Computed values

| crystal | symmetry | theory | remark | result |
|---|---|---|---|---|
| BaGaGeH | #156 | r²SCAN+rVV10 | - | crystallographic density Dx 5.55 g/cm3; formation energy ΔEcp relative to the most competing phases 31 meV/atom; E_coh 3.52 eV/atom |
| Y3Pa2Ir3 | #193 | r2SCAN | - | heat of formation -0.74 eV/atom |
| Sr2Cu2O5 | #55 | r2SCAN | - | plasmonic quality factor −ε1/ε2 at 633 nm 0.00; reflectance R at λ = 633 nm 42 %; light transmittance τv of a layer of thickness 10 nm under daylight illumination 44 %; absolute reflectance anisotropy between polarizations at 633 nm 14 points; imaginary part of the interband dielectric function averaged over 800–2500 nm 17.8; average C_abs/V of a small sphere in water (λ = 700–1350 nm) 9.2 μm² per μm³ |
| Sr2Nb2O5 | #123 | r²SCAN, for the best-conducting or the mean polarisation | above a zero of ε1 at 1.38 eV that is too damped to count | lowest plasmon energy ħω_p (highest-conductivity or averaged polarization) 2.37 eV |
| Li2Be3Si | #194 | r2SCAN | - | electrical resistivity due to phonon scattering at room temperature in the direction of highest conductivity, calculated with r²SCAN 10.12 μΩ-cm; ρ_max/ρ_min over crystal directions in r2SCAN 1.72; electrical resistivity due to phonon scattering at 77 K, calculated with Ziman's formula and the r2SCAN functional 0.49 μΩ-cm; phonon-limited temperature coefficient of resistivity α (300 K) 0.514 % per K; Drude relaxation time at room temperature (r2SCAN) 45.3 fs; unscreened plasma frequency ωp from the r²SCAN functional 2.77 eV |
| Yb2BeSi2O7 | P-421m | r2SCAN | - | V/N 11.6 Å³ per atom |
| Hf2CTe | #194 | r2SCAN | - | magnetic moment 0.00 μ_B/atom |
| KGeBrF2 | Pnma | HSE06 | - | computed lowest direct bandgap 4.90 eV |
| BaScO2(OH) | #6 | r2SCAN | - | magnetic moment 0.00 μ_B/atom |
| ScRh4Ge2 | #136 | r2SCAN | - | crystallographic density Dx 9.13 g/cm3; formation energy ΔEcp relative to the most competing phases 145 meV/atom; E_coh 5.44 eV/atom; DOS at the Fermi level 0.54 per eV per atom |
| Ga4GeSiS4 | #160 | r²SCAN+D4 | - | V/N 21.7 Å³ per atom |
| Ra2HgWO6 | Fm-3m | a calculation of effective masses (r²SCAN on HSE06's structure, without spin-orbit coupling) | - | smallest principal effective mass of holes 0.68 m₀; hole effective mass in the heaviest direction 0.68 m₀; vertical energy spacing from the valence band edge to the next band below 0.00 eV; smallest vertical gap to the next band up among states near the conduction band edge 0.66 eV; minimum energy spacing between the highest and second-highest valence bands near the band edge 0.00 eV |